First-principles data

1. Tl3ZnMn2F9 (space group P-3m1): r2SCAN+U electron effective mass in the ab plane 0.50 m₀, electron effective mass along [001] 0.49 m₀